Compound; Space group; Case; Theory; Remark; Result
ordered NiAl0.75In1.25; #215; -; HSE06; -; formation energy -0.25 eV/atom
Sn2HfS5Se; #156; -; rVV10; without LO-TO splitting; highest zone-center phonon 332 cm-1
gallium monoxide; #71; under biaxial strain of +1.5% in the (001) plane; HSE06; -; calculated smallest direct gap 2.916 eV
CsNaPH; P3m1; -; PBEsol+D4; -; "lowest optical phonon at the zone centre (negative if imaginary) 90.40 cm⁻¹; mean electronic relative permittivity 4.930; long-wavelength refractive index (mean over directions) 2.220"